{"compound": "PtAl2", "space_group": "Fm-3m", "system": "(331) slab, outer planes as cut: Al/Pt/Al/Al at depths of 0.0/0.3/0.7/1.4 Å", "method": "optB88-vdW//rev-vdW-DF2", "remark": "not checked against measurements", "specific surface energy [J/m2]": 1.43}
{"compound": "free pair of neutral boron and iridium atoms", "system": "lowest-lying state found, measured from the free-atom dissociation limit", "method": "scalar-relativistic r2SCAN", "remark": "not checked against measurements", "pair potential V(r) at r = 0.5 Å [eV]": 598.0, "pair potential V(r) at r = 0.6 Å [eV]": 333.8}
{"compound": "perovskite-type SrTiO3 in which cerium replaces 1 of the titanium atoms in 4 formula units", "system": "zero-stress equilibrium geometry, P1 symmetry", "method": "HSE06 on r2SCAN+rVV10 geometries", "remark": "not checked against measurements", "calculated band gap E_g [eV]": 3.97}
{"compound": "adsorbate-free AlN(11-20)", "system": "reaction NH3(g) → NH2* + H* (dissociative adsorption; NH2 goes to the Al atom and H to the N atom) at two bonded surface atoms (bare Al and bare N), cell cross-section 1.07 nm² parallel to the surface", "method": "r2SCAN+rVV10", "Bader charge of the reacting Al atom at the transition state [e]": 2.50, "Bader charge of the reacting H atom at the transition state [e]": 0.47}
{"compound": "free pair of neutral gallium and rhodium atoms", "system": "lowest-lying state found, measured from the free-atom dissociation limit", "method": "scalar-relativistic Hartree-Fock", "remark": "not checked against measurements", "pair potential V(r) at r = 1.3 Å [eV]": 39.82, "pair potential V(r) at r = 1.4 Å [eV]": 24.94, "pair potential V(r) at r = 1.5 Å [eV]": 15.59, "pair potential V(r) at r = 1.6 Å [eV]": 9.749, "pair potential V(r) at r = 1.8 Å [eV]": 3.471, "pair potential V(r) at r = 2 Å [eV]": 1.004}
{"compound": "low-density amorphous structure of InGaZnO4 at 5.53 grams per cubic centimetre", "system": "O atom (bonded to 1 Ga and 2 Zn; to 1 Ga and 3 Zn without the defect; 2.86 Å from the defect) at interstitial H (charge -1; as a hydroxyl; nearest metals Zn at 2.3 Å, Zn at 2.4 Å, Ga at 3.0 Å, In at 3.0 Å and Zn at 3.0 Å)", "method": "DFT-r2SCAN", "remark": "not checked against measurements; a learned potential made the glass; metals trap two of the electrons, and in HSE06 such forms are almost never as stable as charge +1; includes a lasting rearrangement of the glass; without the cell's charged background, about 0.2 eV higher per unit of positive charge; with the core hole its sign may differ", "initial-state contribution to the O 1s binding energy shift from the average over O atoms in the defect-free film [eV]": -0.31, "O 1s binding energy shift without final-state effects, relative to the same atom in the absence of the defect [eV]": 0.16}
{"compound": "wurtzite Al0.67Sc0.33N containing 16.7 at.% gallium relative to total cations", "system": "(0001) film, biaxial strain ε = +3%, one quasi-random cation arrangement in an Al24Sc16Ga8N48 cell", "method": "DFT-PBEsol", "remark": "not checked against measurements", "static k value perpendicular to the c-axis at fixed strain": 10.89, "static relative permittivity ε_r along c at constant strain": 17.86}
{"compound": "free-standing (101) slab of tetragonal (P42/nmc) Hf0.5Zr0.5O2 with 6 cation layers", "system": "indexed with a = 3.6 Å, b = 3.6 Å, c = 5.2 Å, alternating Hf/Zr planes, (1×2) surface cell, unpassivated", "method": "r2SCAN+rVV10", "remark": "not checked against measurements", "mean cation–O bond length for 2-coordinate O on the lower-vacuum-level side [Å]": 2.03, "mean net Bader charge of O with 2 nearest-neighbor cations at the face with the lower E_vac [e]": -1.27, "mean cation–O bond length for 3-coordinate O on the lower-vacuum-level side [Å]": 2.19, "mean net Bader charge of O with 3 nearest-neighbor cations at the face with the lower E_vac [e]": -1.34, "mean cation–O bond length for 4-coordinate O on the lower-vacuum-level side [Å]": 2.20, "mean net Bader charge of O with 4 nearest-neighbor cations at the face with the lower E_vac [e]": -1.34}
{"compound": "GaN in the NaCl (B1) structure containing 4.17% lutetium on the metal sites", "system": "fully relaxed Ga46Lu2N48 supercell, one special quasi-random structure", "method": "DFT (LDA)", "remark": "not checked against measurements", "cell length a [Å]": 4.209}
{"compound": "amorphous MoO3 with 4.1 OH/nm² (model of the native oxide on Mo)", "system": "reaction O-H* + MoO2Cl2 → O-MoOCl2(OH)*, 1.46 nm² slab cell, gas phase at 10 Pa", "method": "transition-state theory on ωB97M-V//r2SCAN+rVV10", "remark": "r2SCAN+rVV10 missed its lab check on sticking probabilities; an approximate top, which may be no true saddle; one patch of a glass that a learned potential made; the product can fall back, so it assumes a further step that takes 1 s; with estimated vibrations", "log10 of the net rate per site in s⁻¹ at 150 °C, ignoring competing reactions": -15.6, "log10 of the net rate per site in s⁻¹ at 250 °C, ignoring competing reactions": -15.2, "log10 of the net rate per site in s⁻¹ at 350 °C, ignoring competing reactions": -14.9, "log10 of the net rate per site in s⁻¹ at 450 °C, ignoring competing reactions": -14.7}
{"compound": "amorphous Al2O3 with 7.2×10¹⁴ OH/cm²", "system": "reaction [C3H4F3S]* + MoO2Cl2 → Cl* + [C3H4F3S]MoO2Cl at a full inhibitor layer of CF3C2H4SH (bound by CF3C2H4SH + OH* → C3H4SF3* + H2O; 2.7 per nm²), cell footprint 1.11 nm²", "method": "rev-vdW-DF2//r2SCAN+rVV10", "remark": "not checked against measurements; one patch of a glass that a learned potential made; the slab has a lower form", "ΔE_r for non-interacting reactants going to non-interacting products [eV]": -0.06}
{"compound": "MoSi2", "space_group": "I4/mmm", "system": "Pt migration by the vacancy mechanism, on Si's site, paired with a vacancy of Si, rich limits set by the pure elements or spontaneous vacancies, ignoring other compounds", "method": "PBEsol on r2SCAN geometries", "remark": "the same calculation in r2SCAN missed its lab check; may not be converged with the cell's size; an upper bound; diffusion in real samples may be far faster", "activation energy of diffusion with equilibrium vacancies, Mo-rich [eV]": 2.32, "activation energy of diffusion with equilibrium vacancies, Si-rich [eV]": 3.23}
{"compound": "t-phase HfO2 (P42/nmc) with 6.25% Er (cation-site basis) and 1.56% compensating O vacancies (O-site basis)", "system": "ε_xx = ε_yy = -2% referred to the polar phase's (111) plane, this phase's own lowest-energy orientation, one SQS realization, Hf30Er2O63", "method": "r2SCAN+rVV10", "remark": "the tetragonal cell is distorted, and is tetragonal only on average", "average volume per cation [Å³]": 33.40, "mean biaxial stress (tension positive) [GPa]": -1.2}
{"compound": "CCO* → C2* + O* on Ru(0001)", "method": "harmonic transition-state theory on optB88-vdW//rev-vdW-DF2", "remark": "the same calculation in rev-vdW-DF2 missed its lab check on barriers", "log10 of the forward rate coefficient in s⁻¹ at 200 °C": -9.1, "log10 of the forward rate coefficient in s⁻¹ at 300 °C": -5.5, "log10 of the forward rate coefficient in s⁻¹ at 400 °C": -2.9, "log₁₀(k_−1/s⁻¹), reverse step, per site with θ = 1 for each reacting adsorbate, T = 300 °C": -5.3}
{"compound": "clean Si(001)-(2×1) capped with a single atomic layer of Ge", "system": "reaction Sb (adatom) + Ge (top layer) → Sb (top layer) + Ge (adatom) (incorporation of an adatom), cell cross-section 2.36 nm² parallel to the surface", "method": "r2SCAN+rVV10", "remark": "not checked against measurements", "E_inc (negative = favorable) [eV]": -0.32}
{"compound": "Si", "system": "H on a lattice site, Δμ_i = 0 for all elements, relative to the elemental phases", "method": "rev-vdW-DF2 with HSE06 band edges", "remark": "not checked against measurements", "ΔH_f (E_F = E_VBM + E_g/2) [eV]": 3.09, "preferred defect charge q with the electron chemical potential at mid-gap [e]": 0.00}
{"compound": "gaseous AlMeI2", "system": "name: diiodo(methyl)aluminium", "method": "ωB97M-V//ωB97X-D3(BJ)", "I 5p contribution to the hole orbital after ionisation without geometry relaxation [%]": 99, "RMS radius of the orbital vacated by vertical ionization [Å]": 2.5}
{"compound": "Pd2Si", "space_group": "P-62m", "system": "palladium atoms randomly occupying silicon lattice sites, 12.2 defects per 100 lattice sites, i.e. 37% of the Si sublattice, static lattice, directionally averaged", "method": "r2SCAN + Kubo-Greenwood on PBEsol geometries", "remark": "not checked against measurements; part may come from the host's own distortion; the lattice partly rebuilt itself on relaxing; a cell changed shape, which a film might not allow", "ρ_res [μΩ cm]": 78.9, "residual resistivity per unit defect concentration [μΩ cm per % of sites]": 6.5}
{"compound": "clean TiN(100)", "system": "C atom (bonded to 2 O, and to N of the surface) of intact adsorbed CO2, adsorbate coverage of 0.86 per nm²", "method": "r2SCAN on r2SCAN+rVV10 geometries", "ground-state partial charge on C from Bader analysis [e]": 1.99, "Q_Bader of C (final state, incl. core-hole charge) [e]": 0.55, "screening electrons gained by the adsorbate with the core hole (Bader count, which overstates charge transfer)": 1.36}
{"compound": "Hf0.5Zr0.5O2 (polar orthorhombic Pca2₁) doped with Ga on 6.25% of the cation sublattice and charge-balanced by vacancies on 1.56% of O sites", "system": "ε_xx = ε_yy = +1% referred to the polar phase's (111) plane, this phase's own lowest-energy orientation, one SQS realization, Hf15Zr15Ga2O63", "method": "r2SCAN+rVV10", "effective coordination number of O": 3.3, "average first-shell bond length of O [Å]": 2.126}
{"compound": "ordered In0.75Al0.25As", "space_group": "P-43m", "system": "W interstitial defect, ordered alloy, at the chemical-potential limit that minimizes the defect formation energy, μ_W = 0 eV referenced to the element", "method": "r2SCAN+rVV10 with HSE06 band edges", "remark": "a lower state may be missing; the defect may not keep this charge in a larger cell; an unsure finite-size correction; not checked against measurements", "ΔE_f(q = +5) with the Fermi energy at the VBM [eV]": 3.80}
{"compound": "β-Si3N4", "system": "complex formed by a substitutional C impurity at the N site and a substitutional C impurity at the Si site, net charge +2, C1 with pseudo-Cs symmetry", "method": "DFT-r2SCAN", "avg. C–N separation (2 N neighbours, C of the defect nearer to its closest N) [Å]": 1.372, "carbon–nitrogen distance for the 3rd shortest bond at the defect [Å]": 1.448, "net μ_spin [Bohr magnetons]": 1}
{"compound": "polar orthorhombic (Pca21) ZrO2 with Y on 12.5% of the cation sites and compensating vacancies on 3.12% of the O sites, with the dopants filling adjacent cation planes in turn, normal to the polar phase's a axis", "system": "stress-free, Zr28Y4O62 cell, uniform polarization reversal with the polar and spacer layers swapping roles", "method": "DFT-r2SCAN", "remark": "the same calculation in r2SCAN+rVV10 missed its lab check; the polar phase is strongly distorted; real films switch at far lower fields", "forward-switching intrinsic E_c, from the steepest gradient of the energy–polarization path [MV/cm]": 6.8, "intrinsic coercive field for backward switching, from the steepest slope of the energy path [MV/cm]": 5.6}
{"compound": "α-cristobalite SiO2(101) with single silanols (one OH per surface Si) at 4.9 per nm²", "system": "reaction Hf-O-H* + Ti(OMe)4 → Hf-O-Ti(OMe)3* + MeOH (next cycle's ligand exchange; following O-H* + HfCl4 → O-HfCl3* + HCl and then O-HfCl3* + H2O → O-HfCl2(OH)* + HCl and then O-HfCl2(OH)* + H2O → O-HfCl(OH)2* + HCl and then O-HfCl(OH)2* + H2O → O-Hf(OH)3* + HCl; the grafted Hf is bonded to one O and one OH of the surface), cell cross-section 1.63 nm² parallel to the surface", "method": "HSE06-D3(BJ)//r2SCAN+rVV10", "remark": "not checked against measurements", "reactant adsorption energy (negative if bound) [eV]": -2.00, "energy change on going from the separated reactants to the separated products [eV]": -0.90, "reaction energy from separated reactants to adsorbed products, before desorption [eV]": -1.91, "E_des of the gaseous product [eV]": 1.01}
{"compound": "a-GaZnO (Ga:Zn = 1:5)", "system": "O atom (bonded to 4 Zn at 1.95 to 2.00 Å), pristine structure from quench run 2", "method": "DFT-r2SCAN", "remark": "such values missed their lab check; a learned potential made the glass; the sign means little, as η is near 1", "¹⁷O NMR quadrupolar coupling parameter C_Q [MHz]": -1.80, "η (EFG)": 0.94}
{"compound": "amorphous HfO2 with 6.7×10¹⁴ OH/cm²", "system": "hexamethyldisilazane adsorbed, cell footprint 1.19 nm²", "method": "transition-state theory on HSE06-D3(BJ)//r2SCAN+rVV10", "remark": "not checked against measurements; one patch of a glass that a learned potential made", "Arrhenius activation energy for molecular desorption (250 °C) [eV]": 1.23, "common logarithm of k_des in s⁻¹ for the molecularly adsorbed species leaving intact at 150 °C": 4.4, "common logarithm of k_des in s⁻¹ for the molecularly adsorbed species leaving intact at 250 °C": 7.2, "common logarithm of k_des in s⁻¹ for the molecularly adsorbed species leaving intact at 350 °C": 9.1, "common logarithm of k_des in s⁻¹ for the molecularly adsorbed species leaving intact at 450 °C": 10.4}
{"compound": "CoSi2", "space_group": "Fm-3m", "system": "(100) slab, fluorite-type structure, 15.9 Å slab, relaxed in the 1×1 cell, cut between atomic planes 1.33 Å apart, with Co outermost on one side and Si on the other, on the side cut with Si outermost, for the outermost Si atom", "method": "DFT-r2SCAN", "remark": "r2SCAN probably overstates the clean faces' magnetism", "vertical shift from the bulk lattice site (positive towards the vacuum) [Å]": -0.03, "magnitude of the lateral shift from the unrelaxed bulk position [Å]": 0.00, "Bader effective charge Q [e]": 0.27, "shortest silicon-cobalt distance [Å]": 2.278, "local magnetic moment [Bohr magnetons]": 0.00}
{"compound": "Mg2Ru5B4", "space_group": "Pbam", "system": "r2SCAN structure, axes c < a < b", "method": "DFT-PBEsol", "v_F (Fermi-surface average) [×10⁵ m/s]": 3.46}
{"compound": "MgO", "system": "C interstitial defect, charge q = 0, 2S = 2", "method": "PBEsol (partly with r2SCAN force constants) + T-matrix and Boltzmann transport", "remark": "the same calculation in r2SCAN missed its lab check; leaves out scattering by the defect's spin or reorientation", "concentration of defects at which the phonon thermal conductivity at 300 K falls by 10% [cm⁻³]": 2.4e+19, "concentration of defects at which the phonon thermal conductivity at 300 K falls by 50% [cm⁻³]": 3.2e+20}
{"compound": "Si(001)-(2×1)-Cl surface", "system": "reaction SiH3(g) + Cl* → SiH3Cl(g) (abstraction by a radical) at a surface Ge atom next to Si, cell cross-section 2.36 nm² parallel to the surface", "method": "HSE06-D3(BJ)//r2SCAN+rVV10 with a ωB97M-V cluster correction", "remark": "r2SCAN+rVV10 missed its lab check on barriers; no saddle was found", "energetic span of the reaction path, desorption included (largest rise from any state to a later one) [eV]": 0.31}
{"compound": "wurtzite AlN with Mg on 16.7% of the cation sites and Hf on 16.7% of the cation sites", "system": "(0001) film at +3% biaxial strain, one quasi-random Al32Mg8Hf8N48 cell", "method": "DFT (LDA)", "remark": "not checked against measurements", "cell length a [Å]": 3.315, "c-axis lattice parameter [Å]": 4.768}
{"compound": "clean RuAl(110)", "system": "O atom (bonded to C, and to Al and Ru of the surface) of intact adsorbed HCHO, adsorbate coverage of 1.00 per nm²", "method": "r2SCAN ΔSCF on r2SCAN+rVV10 geometries", "remark": "its lab check passed, but had no case like this", "O 1s core-electron binding energy (CEBE) from E_F on a scale anchored to one measured line [eV]": 531.12}